Computed values

antipolar Pbca phase of Hf0.5Zr0.5O2 with Y and Nb substituted on 12.5% and 12.5% of the cation sites, respectively, stress-free, one quasi-random Hf12Zr12Y4Nb4O64 cell
functional: r2SCAN
remark: not checked against measurements
shortest edge of the pseudocubic cell: 5.042 Å
middle edge of the pseudocubic cell: 5.103 Å
longest edge of the pseudocubic cell: 5.258 Å

SiH3OCH(CH2N(CH3)2)(CH3) adsorbed on Ni/Si-terminated NiSi(111)
functional: detailed balance with unit sticking on rev-vdW-DF2
remark: this method missed its lab check on binding energies; some starts fell apart, so it may be short-lived
log10 of the desorption rate constant in s⁻¹ (200 °C): 6.7
log10 of the desorption rate constant in s⁻¹ (300 °C): 8.7
log10 of the desorption rate constant in s⁻¹ (400 °C): 10.0

SrCd2 (space group Imma), r2SCAN structure, axes a < b < c
functional: r2SCAN
mean Fermi velocity: 5.93 ×10⁵ m/s

ZrTi2H4 (space group Fd-3m), r2SCAN structure
functional: PBEsol
remark: its Fermi surface is small, so slight doping could change this greatly
mean Fermi velocity: 2.59 ×10⁵ m/s